Compound & Space group & Method & Effective mass of electrons [m_0] \\
\hline
rhombohedral Cs4RbK3F8 & R-3m & r²SCAN & 0.49 \\
orthorhombic KFeTiS3 & Cmcm & r²SCAN & 1.50 \\
C6H5FN2O & P21/c & r²SCAN+rVV10 & 4.50 \\
cotunnite-type barium chlorobromide & - & r²SCAN+rVV10 & 0.82 \\
tetragonal Cs2SrI2Cl2 & I4/mmm & r²SCAN+rVV10 & 0.36 \\
Rb3KBr4 & Cmmm & r²SCAN+rVV10 & 0.39 \\
moganite-type aluminum orthophosphate & P2/c & r²SCAN & 0.52 \\
tetragonal Rb4LuSbCl12 & P4/mmm & r²SCAN+rVV10 & 1.70 \\
orthorhombic Ca2MgReN4 & Pmn21 & r²SCAN & 2.40 \\
monoclinic K3TlSc2O6 & C2/m & r²SCAN & 0.68 \\
orthorhombic MgThN2 & Pnma & r²SCAN & 0.58 \\
orthorhombic Sr3Ni2O5 & Immm & r²SCAN+U & 0.84 \\
CuPtIrS4 & Imma & r²SCAN & 0.30 \\
rhombohedral Cs4Pm3HoS8 & R-3m & r²SCAN+rVV10 & 0.51 \\
Y3Sb5O12 & I-43m & r²SCAN & 3.20 \\
rhombohedral Cs5CuBi2 & R-3m & r²SCAN+rVV10 & 0.21 \\
cubic Ba2YbSbO6 & Fm-3m & r²SCAN & 8.00 \\
orthorhombic hexaboron monoxide & Cmcm & r²SCAN & 0.35 \\
tetragonal silicon(IV) selenide & P-4m2 & r²SCAN+rVV10 & 0.81 \\
triclinic ZnC6H2O4N2·2H2O & P-1 & r²SCAN+rVV10 & 1.90 \\
monoclinic VP2O7 & P21/c & r²SCAN+U & 2.70 \\
Ra2CuMn(P2O7)2 & P1 & r²SCAN+U & 30.00 \\
trigonal BiSF & P3m1 & r²SCAN+rVV10 & 0.43 \\
trigonal RbK3(TeO3)2 & P-3 & r²SCAN & 1.20 \\